B3PW91 predicts that Hg1 Sn1 Sr2 in Pm3̄m (remark: doubtful: it includes the strain energy of another functional's geometry) has an energy relative to the Fm3̄m ordering of 33.44 meV atom⁻¹.
PBEsol gives Fe6 Ni1 Pt1 in P4/mmm (P4/mmm ordered phase, 33% dissimilar pairs) (remark: doubtful: the cells may differ in a second way, such as a distortion that only some of them made, so their differences needn't come from the stated change) an energy relative to the Fm3̄m ordering of -20.45 meV atom⁻¹.
PET-OMat-S (machine-learned potential) predicts that Fe1 In1 Rh2 in P4/mmm (P4/mmm ordered phase, 33% dissimilar pairs) has an energy relative to the Fm3̄m ordering of -11.23 meV atom⁻¹.
r2SCAN gives Al1 Ir2 Zn1 in P4/mmm an energy relative to the Fm3̄m ordering of 17.48 meV atom⁻¹.